| Compound | Symmetry | Case | Theory | Result |
|---|---|---|---|---|
| CrPd | P4/mmm | - | PBEsol+DMFT | largest local d moment surviving at long times in the paramagnet 4.008 Bohr magnetons; max. instantaneous d moment 4.149 Bohr magnetons |
| Fe₅Ge₃ | I4/mcm | - | PBEsol+DMFT | largest local d moment surviving at long times in the paramagnet 1.484 Bohr magnetons; max. instantaneous d moment 2.194 Bohr magnetons; quasiparticle mass enhancement factor m*/m_b 3.363 |
| Sc₂CrNi₉ | P4/mmm | - | PBEsol+DMFT | largest local d moment surviving at long times in the paramagnet 1.676 Bohr magnetons; max. instantaneous d moment 2.608 Bohr magnetons; quasiparticle mass enhancement factor m*/m_b 2.309 |
| VPt₂SSe₅ | P3m1 | on the lattice of TaPt2SSe5 | PBEsol+DMFT | largest local d moment surviving at long times in the paramagnet 1.414 Bohr magnetons; max. instantaneous d moment 2.174 Bohr magnetons; quasiparticle mass enhancement factor m*/m_b 2.072 |
| IrPd2 | I4/mmm | at 8 GPa | PBEsol+DMFT | largest local d moment surviving at long times in the paramagnet 0.055 Bohr magnetons; max. instantaneous d moment 0.767 Bohr magnetons; quasiparticle mass enhancement factor m*/m_b 1.056 |
| Fe₅RuPd₄ | Cmmm | - | PBEsol+DMFT | largest local d moment surviving at long times in the paramagnet 2.662 Bohr magnetons; max. instantaneous d moment 2.844 Bohr magnetons |
| Mg₄MnCd₃S₄Te₄ | Cm | +1.5% uniaxial strain along [010] | PBEsol+DMFT | largest local d moment surviving at long times in the paramagnet 4.826 Bohr magnetons; max. instantaneous d moment 4.844 Bohr magnetons |
| TaRuP | Pnma | on the lattice of TaFeP | PBEsol+DMFT | largest local d moment surviving at long times in the paramagnet 0.028 Bohr magnetons; max. instantaneous d moment 1.434 Bohr magnetons; quasiparticle mass enhancement factor m*/m_b 1.046 |